Calculated properties

Within HSE06, CdZn3Mg2S2Se4 [P1] (-4.5% biaxial strain in the (100) plane) is found to have a maximum first-shell Mg–neighbour separation r_max of 2.542 Å and a (100) out-of-plane strain of 3.358 %.
ordered MgBr0.5I1.5 [Pm] (+3% uniaxial strain along [010]) was studied in HSE06+D3, where its maximum first-shell Mg–neighbour separation r_max equals 2.940 Å and its average strain perpendicular to the loading direction equals -0.760 %.
VMg3O4 [P2/c] (-3.6% biaxial strain in the (100) plane) was studied in HSE06, where its maximum first-shell Mg–neighbour separation r_max equals 2.094 Å and its (100) out-of-plane strain equals 1.853 %.
Within r2SCAN, ordered Mg0.5Zn0.5S [Pna2_1] is found to have a maximum first-shell Mg–neighbour separation r_max of 2.455 Å.